First-principles data

* In3AlPAs3 (Pmm2, #25), Al-site Hg, 1 in 4: SG4 substitutional energy 1.54 eV